First-principles data

- (2×2)-O/Ru(0001) (0.25 ML, hcp hollow), surface Ru atom (bonded to H, O and 9 Ru; 1.1 Å below the adsorbate-free surface's top heavy atom; one of 2 alike) beside reacted SiH2Cl2 (split into ClHSi (on O and Ru), H (on Ru) and Cl (on Ru)), areal coverage of 0.99 per square nanometer: r²SCAN+rVV10 (remark: other products may be lower) Ru-H bond distance 1.94 Å, Ru-O bond distance 2.00 Å, length of the shortest ruthenium–ruthenium bond 2.56 Å, upper end of the Ru–Ru bond-length range 2.80 Å